First-principles data

vapor-phase abstraction reaction of ReCl5 with hydrogen atoms producing ReCl4 and HCl / transition-state theory with Eckart tunneling on r2SCAN-D4//ωB97X-D3(BJ) (remark: not checked against measurements; strong spin-orbit coupling is left out) / log10 of the rate constant in cm³ molecule⁻¹ s⁻¹ (100 °C, high-pressure limit) -10.4 / log10 of the rate constant in cm³ molecule⁻¹ s⁻¹ (200 °C, high-pressure limit) -10.3 / log10 of the rate constant in cm³ molecule⁻¹ s⁻¹ (300 °C, high-pressure limit) -10.2 / log10 of the rate constant in cm³ molecule⁻¹ s⁻¹ (400 °C, high-pressure limit) -10.2
exchange reaction VOCl3(g) + Al(CH3)3(g) → VO(CH3)Cl2(g) + Al(CH3)2Cl(g) / transition-state theory with Eckart tunneling on PBE0-D3(BJ)//ωB97X-D3(BJ) (remark: not checked against measurements; overstated, as the saddle lies below the reactants) / log10 of the rate constant in cm³ molecule⁻¹ s⁻¹ (100 °C, high-pressure limit) -12.4 / log10 of the rate constant in cm³ molecule⁻¹ s⁻¹ (200 °C, high-pressure limit) -13.1 / log10 of the rate constant in cm³ molecule⁻¹ s⁻¹ (300 °C, high-pressure limit) -13.5 / log10 of the rate constant in cm³ molecule⁻¹ s⁻¹ (400 °C, high-pressure limit) -13.7